[DFT-PBE] baddeleyite-type NOTa, (001) face, 10.3 Å thick layer: theoretical band-gap energy = 1.86 eV [experimental value: bulk NOTa (P21/c): band gap 2.5 eV]